Calculated properties

* Bi₃SbS₆ in P2₁/m: G0W0 from r2SCAN (with r2SCAN's spin-orbit coupling added) computed least direct gap by G0W0 with spin-orbit coupling 1.60 eV, computed excess of the least direct gap over the band gap by G0W0 with spin-orbit coupling 0.05 eV
* Al₄SiC₄ in P6₃mc: G0W0 from r2SCAN computed least direct gap by G0W0 with spin-orbit coupling 2.92 eV, computed excess of the least direct gap over the band gap by G0W0 with spin-orbit coupling 0.71 eV